First-principles data

Compound, Symmetry, Case, Theory, Remark, Result
GaZn2AuBa, "Fmm2, no. 42", -, DFT (PBEsol), -, electronic density of states near the Fermi level (within about 0.4 eV) 0.511 states/eV per atom
Rh5Y2P2, "P4/mmm, no. 123", "neutral H_i center, calculated in a cell of 36 atoms", DFT-LDA, -, electronic density of states near the Fermi level (within about 0.4 eV) 0.444 states/eV per atom
WTaSe3Te, "P3m1, no. 156", "Bi_Ta center (next to 3 Se and 3 Te), 1 out of 8", optB86b-vdW, "doubtful: the cells may differ in a second way, such as a distortion that only some of them made, so their differences needn't come from the stated change", electronic density of states near the Fermi level (within about 0.4 eV) 0.355 states/eV per atom
Ti2Ge, "P31m, no. 157", -, HSE06 hybrid DFT, -, electronic density of states near the Fermi level (within about 0.4 eV) 0.453 states/eV per atom
BaLa4FeCu4O13, P4/m, -, HSE06 hybrid DFT, -, electronic density of states near the Fermi level (within about 0.4 eV) 0.101 states/eV per atom; spin polarisation in the vicinity of the Fermi level -0.73 %; largest local magnetic moment (spin contribution) 4.063 Bohr magnetons
Chevrel-phase Mo6YSe8, -, "neutral Y_i center, calculated in a cell of 30 atoms", HSE06 hybrid DFT, -, electronic density of states near the Fermi level (within about 0.4 eV) 0.150 states/eV per atom
ScAg2Sb, P4/mmm, "Hf substituting for Sc, 1 in 8", HSEsol, -, electronic density of states near the Fermi level (within about 0.4 eV) 0.233 states/eV per atom
AuNi2ZrHf, "Cmmm, no. 65", -, SCAN+rVV10, -, electronic density of states near the Fermi level (within about 0.4 eV) 0.587 states/eV per atom